{"formula": "(2×1) O/Mo(110) surface (1/2 ML O in 3-fold hollows) with an additional 7.2 adsorbed Cl per nm²", "case": "1.12 nm² surface cell", "xc": "r²SCAN+rVV10", "remark": "a rebuilt layer, which a real surface needn't reach; from a provisional projection", "mean ICOHP of the intact back bonds to Mo, O before the modification (surface Mo bonded to 1 Cl of the added atoms) [eV]": -2.33, "mean ICOHP of the intact back bonds to Mo, O after the modification (surface Mo bonded to 1 Cl of the added atoms) [eV]": -2.18}